DFT results

ordered PbZr0.2Ti0.8O3 [Cmm2, No. 35] was studied in r2SCAN meta-GGA, where its n(Pb 6s) per atom summed over filled states equals 1.8, its DOS-weighted average of E − E_VBM over occupied Pb 6s states equals -5.63 eV, its n(Pb 6p) per atom summed over filled states equals 0.9, its DOS-weighted average of E − E_VBM over occupied Pb 6p states equals -3.49 eV, its n(Zr 4d) per atom summed over filled states equals 1.8 and its DOS-weighted average of E − E_VBM over occupied Zr 4d states equals -3.70 eV.